DFT results

compound; space group; functional; lattice parameter a [Å]; lattice parameter c [Å]
ordered Sc0.8Ga0.2N; I4/mmm; r2SCAN; 3.166; 22.21
MnKRb2F6; I4/m; r2SCAN; 6.087; 9.307